Computed values

Ag2RhBr6 (space group P-31m) was studied in r2SCAN+rVV10, where its electronic DOS in a window of about ±0.2 eV centered on the Fermi energy equals 0.940 states/eV per atom.

Within WC, Y2C electride (space group R-3m, rhombohedral) is found to have a ⟨v_F⟩ of 2.165 10⁵ m/s.

The (010) surface of Sc2Zr2O7 (space group C2/m) (13.3 Å film) was studied in HSE, where its average nearest-neighbor distance ⟨d_NN⟩ equals 1.978 Å, its separation of the film's two opposite outermost atomic planes equals 12.49 Å and its shortest interatomic distance equals 1.922 Å.

trigonal Al11MgN8As4 (space group P3m1, trigonal) (intermediate pair) was studied in r²SCAN, where its a-axis lattice constant equals 6.690 Å, its lattice parameter c equals 17.09 Å and its d_min(Mg–Mg) equals 4.408 Å.

A substitutional Lu impurity at the Sc site in cubic PdScLiGe (space group F-43m, cubic) (x_Lu = 12.5%) was studied in WC, where its calculated widest gap in the density of states around E_F equals 0.592 eV and its calculated HOMO-LUMO energy gap ΔE_HL equals 0.592 eV.

hexagonal Na2SeS (space group P63mc, hexagonal) was studied in PBEsol+D3, where its orientationally averaged effective hole mass (harmonic average) equals 0.639 m_0, its Γ-point frequency of the computational cell's topmost phonon branch equals 348.8 cm⁻¹ and its mixing enthalpy with respect to P63/mmc NaSe and P63/mmc NaS equals 9.922 meV atom⁻¹.

Within DFT-LDA, monoclinic AlCaSiN3 (space group P21, monoclinic) is found to have a calculated bandgap energy of 3.22 eV. Experimentally, AlCaSiN3 (orthorhombic, Cmc21) has a band gap of 4.91 eV.

rhombohedral Tl2ScRbCl6 (space group R3, rhombohedral) was studied in MACE-MPA-0 (machine-learned potential), where its compression modulus equals 13 GPa.

Within r²SCAN, a neutral H interstitial in Zr3TiN4 (space group I4/mmm) (32-atom cell) is found to have an electronic DOS in a window of about ±0.4 eV centered on the Fermi energy of 0.376 states/eV per atom.

Within MACE-MPA-0 (machine-learned potential), the neutral Mn self-interstitial in monoclinic SnMn2S6 (space group C2/m, monoclinic) (vs. pure elements, 27 atoms/cell) (remark: doubtful: it includes the strain energy of another functional's geometry) is found to have a formation energy E_f of -0.83 eV.

Within MS-PBEl, a neutral Te vacancy (site 3 of 3) in trigonal Mo2Ti2S5Te3 (space group P3m1, trigonal) (calculated in a cell of 36 atoms) is found to have an electronic DOS in a window of about ±0.4 eV centered on the Fermi energy of 0.530 states/eV per atom.

tetragonal Ti2Zr2HfN5 (space group I4mm, tetragonal) was studied in GGA-PBEsol (remark: without LO-TO splitting), where its ω_max(Γ) equals 636 cm⁻¹.

The (11-20) surface of Y2ScAlO6 (space group R-3) (10.9 Å film) was studied in N12, where its ionization energy equals 5.79 eV.

The (010) surface of monoclinic SnPbS2 (space group C2/m, monoclinic) (8.2 Å thick) was studied in HISS+SOC (remark: doubtful: the cells may differ in a second way, such as a distortion that only some of them made, so their differences needn't come from the stated change), where its EA equals 3.52 eV.

hexagonal In2ZnIr (space group P63/mmc, hexagonal) was studied in GGA-PBEsol, where its lowest zone-centre optic mode frequency (negative when imaginary) equals 57.34 cm⁻¹.

Within HSE, Zr2TiGa2 (space group P4/mbm) is found to have a total magnetic moment per atom of 0.46 μ_B/atom.